Ag2O7P2Pb in No. 2, uniaxial strain ε = -3% along [100] by GGA-PBEsol (remark: doubtful) => directionally averaged hole effective mass (harmonic mean) 2.840 m₀
Si5CGe4 in Imm2, +1.5% biaxial strain in the (001) plane by GGA-PBE => calculated band gap 0.0 eV
wurtzite GaAs in P63mc, +2% biaxial strain in the (10-10) plane by PBEsol+D3 => energy relative to the unstrained structure 8.527 meV atom⁻¹, average in-plane stress (tensile positive) 2.906 GPa
HfWSe8 in P422 by revTPSS => average DOS within approximately ±0.2 eV of the Fermi level 0.284 states/eV per atom